Calculations on GeSi2C2Sn in P3m1 with rVV10 yield a DOS within ~0.2 eV of EF of 0.316 states/eV per atom. Calculations on Ta2W3CN4 in P-6m2 (-2% biaxial strain in the (11-20) plane) with PET-OMat-S (machine-learned potential) yield an E_strained − E_unstrained of 18.16 meV atom⁻¹ and a ⟨σ∥⟩ (tension positive) of -13.53 GPa. Calculations on Ni3Hf2Si4 in Cmce (+3% biaxial strain in the (001) plane, other dimensions held) with optB88-vdW yield a DOS within ~0.4 eV of EF of 0.444 states/eV per atom, an E_strained − E_unstrained of 27.03 meV atom⁻¹ and a ⟨σ∥⟩ (tension positive) of 9.686 GPa. With PBEsol+U, we obtain for TiZrPb2O6 in Pmm2 (started as Pmm2) a theoretical smallest valence-to-conduction band gap at the same k-point of 2.709 eV.